Simulation summary

At the r2SCAN+D3(BJ) level, F$_2$O$_2$Pd (P$\bar{1}$, no. 2) shows an electron effective mass of 2.12 electron masses.